{"formula": "monoclinic HgCd4S3Te2", "sg": "No. 8", "case": "substitutional Se impurity at the Te site (Se_{Te}) (next to 2 Cd and 2 Hg), on 1 of 6 sublattice sites", "xc": "WC", "remark": "doubtful: it includes the strain energy of another functional's geometry", "substitution energy [eV]": -0.5}
{"formula": "trigonal LaCaNaF6", "sg": "No. 143", "case": "substitutional Hf impurity at the La site (Hf_{La}), on 1 of 6 sublattice sites", "xc": "r²SCAN+D3(BJ)", "remark": "doubtful: the cell isn't fully relaxed", "substitution energy [eV]": 4.6}
{"formula": "Nb3AsTe3", "sg": "P63/m", "case": "I substituting for Te, 1 in 18", "xc": "r²SCAN+SOC", "remark": "doubtful: it includes the strain energy of another functional's geometry", "substitution energy [eV]": 0.5}
{"formula": "Pt10GeSi4", "sg": "P-1", "case": "As substituting for Si (site 2 of 2), 1 in 8", "xc": "MACE-MPA-0 (machine-learned potential)", "remark": "doubtful", "substitution energy [eV]": 2.0}
{"formula": "monoclinic AlIn2ScN4", "sg": "No. 10", "case": "substitutional Zn impurity at the Al site (Zn_{Al}), on 1 of 4 sublattice sites", "xc": "r2SCAN", "substitution energy [eV]": 3.3}
{"formula": "orthorhombic Fe3O4", "sg": "No. 38", "case": "substitutional Be impurity at the Fe site (Be_{Fe}) (site 1 of 2), on 1 of 18 sublattice sites", "xc": "HSE06", "remark": "doubtful: it includes the strain energy of another functional's geometry", "substitution energy [eV]": -2.3}
{"formula": "o-MAX AlMo2TiC2", "case": "substitutional Pb impurity at the Mo site (Pb_{Mo}), on 1 of 16 sublattice sites", "xc": "r2SCAN", "substitution energy [eV]": 5.4}
{"formula": "Ta2VMoC2", "sg": "P3m1", "case": "W substituting for V, 1 in 4", "xc": "r²SCAN+rVV10", "remark": "doubtful: it includes the strain energy of another functional's geometry", "substitution energy [eV]": 0.6}
{"formula": "trigonal Bi4Pt3Te2", "sg": "No. 157", "case": "substitutional Br impurity at the Te site (Br_{Te}), on 1 of 6 sublattice sites", "xc": "PBEsol", "substitution energy [eV]": 0.2}
{"formula": "stannite ZnCu2SiTe4", "sg": "No. 121", "case": "substitutional Ir impurity at the Zn site (Ir_{Zn}), on 1 of 4 sublattice sites", "xc": "HSE06", "remark": "doubtful: it includes the strain energy of another functional's geometry", "substitution energy [eV]": 2.6}
{"formula": "Sr2CoAuN", "sg": "P4/mmm", "case": "Ga substituting for Au, 1 in 6", "xc": "SevenNet-l3i5 (machine-learned potential)", "substitution energy [eV]": 0.7}
{"formula": "hexagonal Mg9Si5", "sg": "No. 176", "case": "substitutional Al impurity at the Si site (Al_{Si}) (site 2 of 3), on 1 of 10 sublattice sites", "xc": "PET-MAD-S 1.6 (machine-learned potential)", "substitution energy [eV]": 0.7}
{"formula": "hexagonal MoN", "sg": "No. 194", "case": "substitutional As impurity at the Mo site (As_{Mo}) (site 1 of 2), on 1 of 16 sublattice sites", "xc": "HSE06", "substitution energy [eV]": 3.6}
{"formula": "monoclinic Au3Ni", "sg": "No. 12", "case": "substitutional Zn impurity at the Ni site (Zn_{Ni}), on 1 of 8 sublattice sites", "xc": "r2SCAN", "remark": "doubtful: it includes the strain energy of another functional's geometry", "substitution energy [eV]": -0.9}
{"formula": "hexagonal BiPtBa", "sg": "No. 187", "case": "substitutional K impurity at the Ba site (K_{Ba}), on 1 of 8 sublattice sites", "xc": "HSE06", "substitution energy [eV]": 2.0}
{"formula": "hexagonal PtZrGe", "sg": "No. 186", "case": "substitutional Al impurity at the Ge site (Al_{Ge}), on 1 of 12 sublattice sites", "xc": "PET-OMat-S (machine-learned potential)", "substitution energy [eV]": -0.2}
{"formula": "cubic Y4N3", "sg": "No. 221", "case": "substitutional O impurity at the N site (O_{N}), on 1 of 24 sublattice sites", "xc": "PBEsol", "remark": "doubtful", "substitution energy [eV]": -2.7}
{"formula": "TiSi2-type Al2Ru", "case": "substitutional Fe impurity at the Ru site (Fe_{Ru}), on 1 of 16 sublattice sites", "xc": "MACE-MPA-0+D3(BJ) (machine-learned potential)", "substitution energy [eV]": 1.1}
{"formula": "chalcopyrite InAgSe2", "sg": "No. 122", "case": "substitutional Cr impurity at the In site (Cr_{In}), on 1 of 8 sublattice sites", "xc": "PET-OMat-S+D3(BJ) (machine-learned potential)", "substitution energy [eV]": 1.0}
{"formula": "trigonal ordered In0.25Ga0.75N", "sg": "No. 156", "case": "substitutional Sn impurity at the Ga site (Sn_{Ga}) (site 3 of 6), on 1 of 18 sublattice sites", "xc": "LDA", "remark": "doubtful: it includes the strain energy of another functional's geometry", "substitution energy [eV]": 2.3}
{"formula": "Pb4Sn3Se2Te5", "sg": "Cm", "case": "In substituting for Pb (site 4 of 4), 1 in 12", "xc": "PET-OMAD-S (machine-learned potential)", "substitution energy [eV]": 0.2}
{"formula": "tetragonal GaFe6V", "sg": "No. 123", "case": "substitutional Al impurity at the Ga site (Al_{Ga}), on 1 of 4 sublattice sites", "xc": "PET-OMat-S (machine-learned potential)", "substitution energy [eV]": -0.5}
{"formula": "tetragonal Au3PdLa2Ge4", "sg": "No. 99", "case": "substitutional In impurity at the Au site (In_{Au}) (5-fold site), on 1 of 12 sublattice sites", "xc": "BEEF-vdW", "remark": "doubtful: it includes the strain energy of another functional's geometry", "substitution energy [eV]": 0.9}
{"formula": "2H delafossite AlCuO2", "case": "substitutional P impurity at the O site (P_{O}), on 1 of 16 sublattice sites", "xc": "MACE-MPA-0+D3(BJ) (machine-learned potential)", "substitution energy [eV]": 7.2}
{"formula": "tetragonal W3NbSi8", "sg": "No. 123", "case": "substitutional Zn impurity at the Si site (Zn_{Si}) (site 4 of 4), on 1 of 32 sublattice sites", "xc": "PBEsol", "substitution energy [eV]": 1.3}
{"formula": "orthorhombic SnGa3Zn4La2", "sg": "No. 21", "case": "substitutional Sr impurity at the La site (Sr_{La}), on 1 of 6 sublattice sites", "xc": "SevenNet-l3i5 (machine-learned potential)", "substitution energy [eV]": 0.7}
{"formula": "ScTi2Al4", "sg": "I4/mmm", "case": "Zr substituting for Ti, 1 in 8", "xc": "PET-MAD-S 1.6 (machine-learned potential)", "substitution energy [eV]": 0.2}
{"formula": "monoclinic RuPS", "sg": "No. 14", "case": "substitutional Se impurity at the S site (Se_{S}), on 1 of 12 sublattice sites", "xc": "LDA", "remark": "doubtful: it includes the strain energy of another functional's geometry", "substitution energy [eV]": 0.8}
{"formula": "tetragonal Ti2CO", "sg": "No. 141", "case": "substitutional P impurity at the C site (P_{C}), on 1 of 8 sublattice sites", "xc": "PET-OMAD-S (machine-learned potential)", "substitution energy [eV]": 1.7}
{"formula": "triclinic Ga4In3As2Sb5", "sg": "No. 1", "case": "substitutional Ge impurity at the As site (Ge_{As}) (next to 3 Ga and 1 In), on 1 of 4 sublattice sites", "xc": "N12", "remark": "doubtful", "substitution energy [eV]": 0.8}
{"formula": "rhombohedral Zn7S4Se3", "sg": "No. 160", "case": "substitutional P impurity at the Se site (P_{Se}) (site 1 of 3), on 1 of 9 sublattice sites", "xc": "HSE06", "remark": "doubtful: it includes the strain energy of another functional's geometry", "substitution energy [eV]": 2.4}
{"formula": "orthorhombic ZnCd6S7", "sg": "No. 22", "case": "substitutional Ga impurity at the Cd site (Ga_{Cd}) (site 1 of 3), on 1 of 12 sublattice sites", "xc": "SevenNet-0+D3(BJ) (machine-learned potential)", "substitution energy [eV]": -0.2}